Computed values

## self-trapped holes (a peroxide at charge +2) in amorphous In-Ga-Zn oxide (In:Ga:Zn = 1:3:2), on atoms within a few Å of an O site at the top of the valence band, originally bonded to Zn at 1.89 Å, Zn at 1.98 Å, In at 2.04 Å
r²SCAN results
remark: a learned potential made the glass; not checked against measurements, and a related check on crystals missed; a single hole may be bound too weakly; one site in one model; the holes would rather be in the valence band
effective correlation energy U: 0.20 eV

## silicon dangling bond with two N neighbors and one O neighbor, near the interface between Si(001) and Si$_4$O$_5$N$_2$, distance from interface 1 into the amorphous Si$_4$O$_5$N$_2$: 4.1 Å
HISS results
remark: one site in one model; the same calculation in HSE06 missed its lab check
effective correlation energy U (charge 0): 1.62 eV

## N on O's site in amorphous In-Ga-Zn oxide (In:Ga:Zn = 4:1:1), at an O site originally bonded to Ga at 1.98 Å, Zn at 2.05 Å, In at 2.11 Å, In at 2.21 Å
DD-PBE0 results
remark: a learned potential made the glass; not checked against measurements, and a related check on crystals missed; a single hole may be bound too weakly; one site in one model; may include the glass's own relaxation; includes a lasting rearrangement of the glass
effective correlation energy U: -0.93 eV

## interstitial oxygen in amorphous indium zinc oxide (In:Zn = 1:5), at a site where it rests at charge 0 as a peroxide ion, with O bonded to Zn at 1.99 Å, In at 2.21 Å, and O bonded to Zn at 2.03 Å, In at 2.20 Å, In at 2.47 Å
r²SCAN results
remark: a learned potential made the glass; not checked against measurements, and a related check on crystals missed; a single hole may be bound too weakly; one site in one model; includes a lasting rearrangement of the glass
effective correlation energy U: -0.20 eV

## hydrogen at an interstitial site near the interface of nitrided SiO$_2$ with the polar basal faces of 4H-SiC, 1.0 Å into the 4H-SiC from interface 1, the Si face, (0001), of 4H-SiC against nitrided SiO2, bonded to 1 C + 1 Si at charge +1, bonded to 2 Si at charge -1
HSE results
remark: one site in one model; its depth differs with its charge; this method missed its lab check
effective correlation energy U (charge 0): -0.53 eV

## interstitial O in amorphous In-Ga-Zn oxide (In:Ga:Zn = 10:1:1), at a site where it rests at charge 0 as a peroxide ion, with O bonded to In at 2.18 Å, In at 2.26 Å, and O bonded to In at 2.16 Å, In at 2.22 Å
r²SCAN results
remark: a learned potential made the glass; not checked against measurements, and a related check on crystals missed; a single hole may be bound too weakly; one site in one model
effective correlation energy U: -0.19 eV

## O interstitial in low-density amorphous InGaZnO$_4$ (5.24 g/cm³), site where it relaxes to a peroxide ion in the 0 charge state, with one O coordinated to In at 2.14 and 2.15 Å and the other to Zn at 2.04 Å and In at 2.28 Å
HSE06 (relaxed in HSE06) results
remark: a learned potential made the glass; not checked against measurements, and a related check on crystals missed; one site in one model; includes a lasting rearrangement of the glass
effective correlation energy U: -0.81 eV

## interstitial O in amorphous In-Ga-Zn oxide (In:Ga:Zn = 3:2:1), at a site where it rests at charge 0 as a peroxide ion, with O bonded to In at 2.13 Å, In at 2.27 Å, and O bonded to In at 2.23 Å, In at 2.25 Å, In at 2.34 Å
DD-PBE0 results
remark: a learned potential made the glass; not checked against measurements, and a related check on crystals missed; a single hole may be bound too weakly; one site in one model
effective correlation energy U: -0.70 eV

## interstitial H near the interface of SiO$_2$ on Si$_{0.75}$Ge$_{0.25}$(001) strained to Si, 8.3 Å inside Si$_{0.75}$Ge$_{0.25}$ from interface 1, neighbours 1 Ge + 1 Si (charge +1) and 1 Si (charge -1)
HSE results
remark: one site in one model; this method missed its lab check
effective correlation energy U (charge 0): -0.41 eV

## O_i defect in amorphous In-Ga-Zn oxide, cation ratio In:Ga:Zn = 5:1:6, at a site where it rests at charge 0 as a peroxide ion, with O bonded to Zn at 2.00 Å, In at 2.18 Å, and O bonded to Zn at 2.05 Å, In at 2.20 Å, In at 2.34 Å
HISS results
remark: a learned potential made the glass; not checked against measurements, and a related check on crystals missed; a single hole may be bound too weakly; one site in one model; includes a lasting rearrangement of the glass
effective correlation energy U: -0.62 eV

## interstitial O near the interface of amorphous SiO2 on amorphous InGaZnO4, 3.0 Å into the amorphous InGaZnO4 from interface 2, bonded to 1 In + 1 O at charge +1, bonded to 3 In at charge -2
HISS results
remark: one site in one model; includes a wider rearrangement of the stack; not converged with the cell's size; its depth differs with its charge; the same calculation in HSE06 missed its lab check
effective correlation energy U (charge -1): -1.75 eV

## N_O in a-In$_2$O$_3$, O site originally coordinated by four In atoms at 2.06, 2.13, 2.21 and 2.44 Å
HSE06 (relaxed in HSE06) results
remark: a learned potential made the glass; not checked against measurements, and a related check on crystals missed; one site in one model
effective correlation energy U: -0.65 eV

## O-site N dopant in amorphous InGaZnO (In/Ga/Zn = 4/2/3), where the host O had one 1.90 Å bond to Zn and two bonds to In of 2.05 and 2.19 Å
HISS results
remark: a learned potential made the glass; not checked against measurements, and a related check on crystals missed; a single hole may be bound too weakly; one site in one model; may include the glass's own relaxation
effective correlation energy U: 0.14 eV

## an O vacancy near the interface of amorphous Al2O3 on amorphous InGaZn4O7, 2.6 Å into the amorphous InGaZn4O7 from interface 2, at a site bonded to 3 In
TASK results
remark: one site in one model; not converged with the cell's size; a lower structure may be missing; the same calculation in HSE06 missed its lab check
effective correlation energy U (charge +1): -0.11 eV

## substitutional N on the O site in amorphous In-Zn-O (In:Zn = 1:1), O site originally coordinated by four In atoms at 2.08, 2.09, 2.26 and 2.33 Å
HISS results
remark: a learned potential made the glass; not checked against measurements, and a related check on crystals missed; a single hole may be bound too weakly; one site in one model; includes a lasting rearrangement of the glass
effective correlation energy U: 0.33 eV

## an O vacancy near the interface of SiO2 on Si3N4, 1.4 Å into the amorphous SiO2 from interface 2, at a site bonded to 2 Si
r²SCAN results
remark: one site in one model; the defect moves or rebonds away from this site; the same calculation in HSE06 missed its lab check
effective correlation energy U (charge +1): -0.58 eV